First-principles data

According to hybrid DFT (HSE06), a (100)-oriented surface of ordered MgSn0.5Si0.5P2 in I-4 (film thickness 11.6 Å) has a conduction band minimum below the vacuum level of 3.73 eV.
At the hybrid DFT (HSE06) level, Ga substituting for Sn (site 1 of 2) in InSn3Te4 in P4/mmm (1 in 12) shows a mean density of states in a window of roughly ±0.4 eV centred on EF of 0.228 states/eV per atom.